Simulation summary

Formula; Case; Functional; Remark; Number of Bader electrons that the electrode gains from the defect; Bader charge of the La atom [e]
La on Hf's site in a stack of monoclinic HfO2(001) between TiN(111) electrodes; 7.7 Å from the electrode's outer plane at interface 2, in the monoclinic HfO2, at a site bonded to 7 O, 6.3×10¹³ per cm²; LAK; "one site in one model; unstable Bader basins"; -0.02; 2.17